Computed values

## monoclinic HfO₂, N-Ti pair (Nᵢ–Ti_Hf), total magnetic moment 0 μB for q = +3 and 1 μB for q = +2, metastable configuration at q = +2
DD-r²SCAN + one-dimensional multiphonon theory with HSE06 coupling results
remark: it has rearranged away from the named sites; other routes probably dominate; depends on where the coupling is taken; such values missed their lab check badly, and real capture can be far faster
direct non-radiative multiphonon capture cross-section for electrons at 300 K, defect initially in charge state +3: 9.3e-23 cm²

## HfZrO₄ (Pc), substitutional Sr on the Hf site (Sr_Hf), M_tot = 1 μ_B at q = -1, M_tot = 0 μ_B at q = -2
r²SCAN + one-dimensional multiphonon theory with HSE06 coupling results
remark: one charge is never the lowest (negative U); the host also self-traps holes; from an extrapolated curve; such values missed their lab check badly, and real capture can be far faster
hole capture cross-section σ_p at 300 K via direct multiphonon emission, defect charge q = -2 before capture: 5.2e-15 cm²

## beta-Ga₂O₃, substitutional Ir on the Ga site (Ir_Ga), Ga site surrounded by 6 O atoms averaging 2.00 Å away, m_tot(q = +1) = 1 μB, m_tot(q = 0) = 0 μB
HSE06 + one-dimensional multiphonon theory results
remark: other routes probably dominate; such values missed their lab check badly, and real capture can be far faster
direct non-radiative multiphonon capture cross-section for electrons at 300 K, defect initially in charge state +1: 1.8e-19 cm²
direct non-radiative multiphonon capture cross-section for electrons at 150 K, defect initially in charge state +1: 1.6e-19 cm²
direct non-radiative multiphonon capture cross-section for electrons at 450 K, defect initially in charge state +1: 3.6e-19 cm²
nonradiative electron capture coefficient at 300 K, direct multiphonon emission, for a center initially in charge state +1: 4.1e-12 cm³/s
apparent activation energy for thermally activated electron capture, from σ_n(T) near 300 K, capture at charge +1: 0.03 eV

## wurtzite AlN (P6₃mc), vacancy-S pair (Vac_Al–S_N), M_tot = 1 μ_B at q = -1, M_tot = 0 μ_B at q = -2
HISS + one-dimensional multiphonon theory with HSE06 coupling results
remark: from an extrapolated curve; other routes probably dominate; such values missed their lab check badly, and real capture can be far faster
hole capture cross-section σ_p at 300 K via direct multiphonon emission, defect charge q = -2 before capture: 4.6e-22 cm²